First-principles data

crystal  case  method  remark  log10 k_fwd (k_fwd in s⁻¹, adsorbed reactant) at 250 °C
dried amorphous SiO2 with 1.4 × 10¹⁴ free OH/cm² and strained, exposed surface Si  reaction SiH4 → SiH3* + H*, lateral cell area 1.45 nm², under 10 Pa of gas  transition-state theory on optB88-vdW//r2SCAN+rVV10  r2SCAN+rVV10 missed its lab check on sticking probabilities; one patch of a glass that a learned potential made; the slab has a lower form; with estimated vibrations  6.5
a-Si3N4 surface bearing 4.3 NH2 groups and 4.3 NH groups per nm²  reaction N-H* + HfI4 → N-HfI3* + HI at a full inhibitor layer of acetylacetone (enol) (bound by Hacac + NH2* → C5H7O2* + NH3; 3.4 per nm²), less one molecule per cell,, lateral cell area 1.16 nm², under 10 Pa of gas  transition-state theory on HSE06-D3(BJ)//r2SCAN+rVV10  not checked against measurements; from a constrained structure, not a true saddle; its edge-sharing tetrahedra may be unusually reactive; one patch of a glass that a learned potential made; the slab has a lower form; with estimated vibrations  -14.5
a-HfO2 (6.7 OH/nm²)  reaction O-H* + Hf(NEtMe)4 → O-Hf(NEtMe)3* + HNEtMe (Hf(NEtMe)4 = tetrakis(ethylmethylamido)hafnium) at a full inhibitor layer of acetic acid (bound by AcOH + OH* → C2H3O2* + H2O; 6.7 per nm²), less one molecule per cell,, lateral cell area 1.19 nm², under 10 Pa of gas  transition-state theory on rev-vdW-DF2//r2SCAN+rVV10  not checked against measurements; a surface atom is drawn up, over an unknown barrier; crowded by its periodic images; from a constrained structure, not a true saddle; one patch of a glass that a learned potential made; the true top may be higher; with estimated vibrations  3.8
bare Mo(110) slab  reaction Ru(tmm)(CO)3 → C7H5O3Ru* + H* (by C-H scission; Ru(tmm)(CO)3 = tricarbonyl(trimethylenemethane)ruthenium) at a full inhibitor layer of 3-hexyne (bound by hexyne → C6H9* + ½ H2; 3.3 per nm²), lateral cell area 1.54 nm², under 10 Pa of gas  transition-state theory on rev-vdW-DF2//r2SCAN+rVV10  not checked against measurements; with estimated vibrations  -10.3
bare Ru(0001) slab  reaction Ti(NMe2)4 → Ti(NMe2)3* + NMe2* (Ti(NMe2)4 = tetrakis(dimethylamido)titanium) at a full inhibitor layer of butanethiol (bound by BuSH → C4H9S* + ½ H2; 5.7 per nm²), lateral cell area 1.57 nm², under 10 Pa of gas  transition-state theory on optB88-vdW//r2SCAN+rVV10  not checked against measurements; a surface atom is drawn up, over an unknown barrier; from a constrained structure, not a true saddle; the top may be a constrained point on the way into the layer; with estimated vibrations  -60.7
a-Al2O3 (7.2 OH/nm²)  reaction SiMe3(NEt2) → SiMe3* + NEt2* (SiMe3(NEt2) = (diethylamino)trimethylsilane), lateral cell area 1.11 nm², under 10 Pa of gas  transition-state theory on rev-vdW-DF2//r2SCAN+rVV10  this method missed its lab check on sticking probabilities; one patch of a glass that a learned potential made; the slab has a lower form; with estimated vibrations  -5.0